TiNbWN3 (space group P-6), neutral W vacancy, 36-atom cell | DFT-r2SCAN | average outward displacement of the defect's nearest neighbors 0.111 angstrom | largest atomic shift in the host crystal 0.122 angstrom
Al6As5Sb (space group Pmm2), neutral aluminum vacancy (site 2 of 4), supercell size: 48 atoms | DFT-r2SCAN | average outward displacement of the defect's nearest neighbors -0.092 angstrom | largest atomic shift in the host crystal 0.141 angstrom
AsCa2Rh3 (space group R-3m), neutral rhodium vacancy, supercell size: 24 atoms | DFT-r2SCAN | average outward displacement of the defect's nearest neighbors 0.015 angstrom | largest atomic shift in the host crystal 0.084 angstrom
GaInN3Sc (space group P3m1), neutral gallium vacancy (site 2 of 2), supercell size: 36 atoms | DFT-r2SCAN | average outward displacement of the defect's nearest neighbors 0.546 angstrom | largest atomic shift in the host crystal 0.658 angstrom
BLaPd4 (space group P6/mmm), neutral palladium vacancy (6-fold site), supercell size: 36 atoms | DFT-r2SCAN | average outward displacement of the defect's nearest neighbors -0.013 angstrom | largest atomic shift in the host crystal 0.043 angstrom
Hf2Pt9Pd (space group P4/mmm), neutral Pd-on-Hf antisite, 24-atom cell | DFT-r2SCAN | average outward displacement of the defect's nearest neighbors 0.002 angstrom | largest atomic shift in the host crystal 0.078 angstrom
FeBiO4 (space group I41md), neutral O vacancy (2-fold site), 36-atom cell | DFT-r2SCAN (remark: doubtful: the cells may be in different spin or electronic states, so their differences needn't come from the stated change) | average outward displacement of the defect's nearest neighbors 0.323 angstrom | largest atomic shift in the host crystal 0.424 angstrom
NbS4Se2Sn2 (space group C2/m), neutral selenium vacancy, supercell size: 27 atoms | r2SCAN+D3(BJ) | average outward displacement of the defect's nearest neighbors 0.054 angstrom | largest atomic shift in the host crystal 0.439 angstrom
Co5VZn2 (space group I4/mmm), neutral cobalt vacancy (next to 6 Co, 2 V and 4 Zn), supercell size: 32 atoms | DFT-PBEsol | average outward displacement of the defect's nearest neighbors -0.016 angstrom | largest atomic shift in the host crystal 0.053 angstrom
CoGa2Mn (space group P4/mmm), neutral gallium vacancy, supercell size: 32 atoms | DFT-PBEsol | average outward displacement of the defect's nearest neighbors -0.025 angstrom | largest atomic shift in the host crystal 0.083 angstrom
HfS2SnTe2 (space group P3m1), neutral sulfur vacancy (next to 3 Hf), supercell size: 24 atoms | r2SCAN+D3(BJ) | average outward displacement of the defect's nearest neighbors 0.052 angstrom | largest atomic shift in the host crystal 0.053 angstrom
Al5P2Sb3 (space group Imm2), neutral antisite phosphorus on the antimony sublattice (site 1 of 2), supercell size: 30 atoms | DFT-r2SCAN | average outward displacement of the defect's nearest neighbors -0.208 angstrom | largest atomic shift in the host crystal 0.235 angstrom
Bi3CrPd12 (space group P4/mmm), neutral antisite palladium on the bismuth sublattice (site 2 of 2), supercell size: 32 atoms | DFT-r2SCAN | average outward displacement of the defect's nearest neighbors -0.042 angstrom | largest atomic shift in the host crystal 0.148 angstrom
TaNb4Ge3 (space group C2/c), neutral Ta-on-Nb antisite, 32-atom cell | DFT-r2SCAN | average outward displacement of the defect's nearest neighbors -0.002 angstrom | largest atomic shift in the host crystal 0.010 angstrom
Al5Mn (space group P6322), neutral antisite manganese on the aluminum sublattice (site 1 of 3), supercell size: 36 atoms | DFT-PBEsol | average outward displacement of the defect's nearest neighbors -0.021 angstrom | largest atomic shift in the host crystal 0.122 angstrom
TiIrAl5 (space group P4/mmm), neutral Ti-on-Al antisite (11-fold site), 28-atom cell | DFT-r2SCAN | average outward displacement of the defect's nearest neighbors -0.003 angstrom | largest atomic shift in the host crystal 0.138 angstrom
Au2NpSi2 (space group I4/mmm), neutral antisite gold on the silicon sublattice, supercell size: 25 atoms | DFT-PBEsol | average outward displacement of the defect's nearest neighbors 0.114 angstrom | largest atomic shift in the host crystal 0.172 angstrom
Nb14PtW (space group Cmmm), neutral niobium vacancy (site 3 of 6), supercell size: 32 atoms | DFT-r2SCAN | average outward displacement of the defect's nearest neighbors -0.066 angstrom | largest atomic shift in the host crystal 0.090 angstrom
Al4GaRhSc (space group P4/mmm), neutral rhodium vacancy, supercell size: 28 atoms | DFT-r2SCAN | average outward displacement of the defect's nearest neighbors -0.077 angstrom | largest atomic shift in the host crystal 0.079 angstrom
N4Sc3Ti (space group Cmmm), neutral scandium vacancy (site 1 of 2), supercell size: 32 atoms | DFT-r2SCAN | average outward displacement of the defect's nearest neighbors 0.146 angstrom | largest atomic shift in the host crystal 0.147 angstrom
Ge6Ir7Y4 (space group Im-3m), neutral antisite yttrium on the iridium sublattice (4-fold site), supercell size: 34 atoms | DFT-r2SCAN | average outward displacement of the defect's nearest neighbors 0.191 angstrom | largest atomic shift in the host crystal 0.191 angstrom
SSb4Te2 (space group R-3m), neutral sulfur vacancy, supercell size: 28 atoms | r2SCAN+D3(BJ) | average outward displacement of the defect's nearest neighbors -0.083 angstrom | largest atomic shift in the host crystal 0.103 angstrom
LaSe2 (space group C2/m), neutral lanthanum vacancy, supercell size: 24 atoms | DFT-r2SCAN | average outward displacement of the defect's nearest neighbors -0.018 angstrom | largest atomic shift in the host crystal 0.161 angstrom
Au2Pd5V (space group I4/mmm), neutral vanadium vacancy, supercell size: 32 atoms | DFT-r2SCAN | average outward displacement of the defect's nearest neighbors 0.018 angstrom | largest atomic shift in the host crystal 0.067 angstrom
Al5As2Ga2Sb5 (space group R3m), neutral antisite gallium on the antimony sublattice (site 5 of 5), supercell size: 42 atoms | DFT-r2SCAN | average outward displacement of the defect's nearest neighbors -0.150 angstrom | largest atomic shift in the host crystal 0.183 angstrom
Np2Se5 (space group P42/nmc), neutral selenium vacancy (4-fold site), supercell size: 28 atoms | DFT-PBEsol | average outward displacement of the defect's nearest neighbors 0.134 angstrom | largest atomic shift in the host crystal 0.135 angstrom
AlMg3Pt2Y3 (space group P31m), neutral platinum vacancy, supercell size: 54 atoms | DFT-r2SCAN | average outward displacement of the defect's nearest neighbors 0.092 angstrom | largest atomic shift in the host crystal 0.138 angstrom
Hf4SnC2As (space group P-6m2), neutral Hf vacancy (site 1 of 2), 32-atom cell | DFT-r2SCAN | average outward displacement of the defect's nearest neighbors 0.136 angstrom | largest atomic shift in the host crystal 0.138 angstrom
Pt2Si2TiZr (space group P-4m2), neutral antisite zirconium on the titanium sublattice, supercell size: 48 atoms | DFT-HSE06 | average outward displacement of the defect's nearest neighbors 0.085 angstrom | largest atomic shift in the host crystal 0.086 angstrom
cubic perovskite Cl3CsMn, neutral chlorine vacancy, supercell size: 40 atoms | DFT-PBEsol | average outward displacement of the defect's nearest neighbors 0.150 angstrom | largest atomic shift in the host crystal 0.150 angstrom
Pb7SSe4Te2 (space group C2/m), neutral tellurium vacancy, supercell size: 42 atoms | DFT-r2SCAN | average outward displacement of the defect's nearest neighbors -0.167 angstrom | largest atomic shift in the host crystal 0.415 angstrom
Fe2GePY (space group I4mm), neutral antisite iron on the phosphorus sublattice, supercell size: 25 atoms | DFT-r2SCAN (remark: doubtful) | average outward displacement of the defect's nearest neighbors 0.029 angstrom | largest atomic shift in the host crystal 0.101 angstrom